Computed values

With r2SCAN+D3(BJ)-ATM, we obtain for trigonal Zn5MgS4Se2 (space group P3m1, #156) (-1% equibiaxial strain in (0001)) an average high-frequency dielectric constant of 5.387, a long-wavelength refractive index n_∞ averaged over polarisation directions of 2.321 and a signed birefringence (n_ε − n_ω) of 0.010.

Calculations on Ga2AlBP4 (space group Amm2) (-4.5% uniaxial strain along [010], other dimensions held) with HLE16 yield an average high-frequency dielectric constant of 8.296 and a long-wavelength refractive index n_∞ averaged over polarisation directions of 2.880.

With r2SCAN+D4, we obtain for tetragonal AlInMgS4 (space group I-4, #82) an average high-frequency dielectric constant of 4.505, a long-wavelength refractive index n_∞ averaged over polarisation directions of 2.122 and a signed birefringence (n_ε − n_ω) of 0.025.

With DFT-PBEsol, we obtain for rhombohedral Sr2SbI (space group R-3m, #166) (remark: doubtful) an average high-frequency dielectric constant of 6.870 and a long-wavelength refractive index n_∞ averaged over polarisation directions of 2.621.

Calculations on orthorhombic Pt2Rb3CsH4 (space group Amm2, #38) with DFT-PBEsol (remark: doubtful) yield an average high-frequency dielectric constant of 5.104 and a long-wavelength refractive index n_∞ averaged over polarisation directions of 2.259.

When Mg2SiO4 (olivine) at ambient pressure is measured, the refractive index is 1.651 (at 589 nm, mean index). Calculations on orthorhombic Mg2SiO4 (space group Cmc21, #36) (at p = 20 GPa) with r2SCAN+D3(BJ) yield an average high-frequency dielectric constant of 3.030 and a long-wavelength refractive index n_∞ averaged over polarisation directions of 1.741.

With DFT-PBEsol, we obtain for monoclinic GaAl2K3Sb3H3 (space group Cm, #8) an average high-frequency dielectric constant of 7.571 and a long-wavelength refractive index n_∞ averaged over polarisation directions of 2.752.

Calculations on orthorhombic Rb2Cs2Br3I (space group Cmmm, #65) with r2SCAN+D3(BJ)-ATM yield an average high-frequency dielectric constant of 2.484 and a long-wavelength refractive index n_∞ averaged over polarisation directions of 1.576.

Measurements on SnS2 (CdI2 type, P-3m1) find a size of the birefringence of 0.69 (single crystal, at 690 nm). Measurements on SnS2 (P-3m1) find an electronic permittivity of 5.7 (along c, infrared reflectivity) and a refractive index of 2.16 (along c). Calculations on tetragonal SnS2 (space group I-42d, #122) with DFT-r2SCAN yield an average high-frequency dielectric constant of 5.028, a long-wavelength refractive index n_∞ averaged over polarisation directions of 2.242 and a signed birefringence (n_ε − n_ω) of 0.070.

Calculations on Na2In2SeTe3 (space group C2) with DFT-PBEsol (remark: doubtful) yield an average high-frequency dielectric constant of 6.267 and a long-wavelength refractive index n_∞ averaged over polarisation directions of 2.503.

Calculations on monoclinic ThCdNa2Te4 (space group P2/m, #10) with DFT-PBEsol (remark: doubtful) yield an average high-frequency dielectric constant of 8.672 and a long-wavelength refractive index n_∞ averaged over polarisation directions of 2.945.

With r2SCAN+D3(BJ), we obtain for Fr2AsOCl5 (space group I4mm) an average high-frequency dielectric constant of 2.883 and a long-wavelength refractive index n_∞ averaged over polarisation directions of 1.698.

With DFT-PBEsol, we obtain for trigonal Zn6Cd2S5Se3 (space group P3m1, #156) (remark: doubtful) an average high-frequency dielectric constant of 6.790, a κ_l,avg (300 K) of 4.592 W/m-K, an in-plane (⊥ c) lattice thermal conductivity at 300 K of 5.341 W/m-K, a κ_L,c(300 K) of 3.095 W/m-K, a κ_l,avg (300 K, no isotope scattering) of 4.733 W/m-K and a long-wavelength refractive index n_∞ averaged over polarisation directions of 2.606.

Calculations on cubic YKFr2I6 (space group Fm-3m, #225) with DFT-PBEsol yield an average high-frequency dielectric constant of 3.462, a long-wavelength refractive index n_∞ averaged over polarisation directions of 1.861 and a signed birefringence (n_ε − n_ω) of 0.000.

With DFT-PBEsol, we obtain for rhombohedral ZnSiSe3 (space group R-3, #148) (remark: doubtful) an average high-frequency dielectric constant of 10.24 and a long-wavelength refractive index n_∞ averaged over polarisation directions of 3.200.

With DFT-r2SCAN, we obtain for monoclinic TiHf2O6 (space group C2/m, #12) an average high-frequency dielectric constant of 4.277 and a long-wavelength refractive index n_∞ averaged over polarisation directions of 2.068.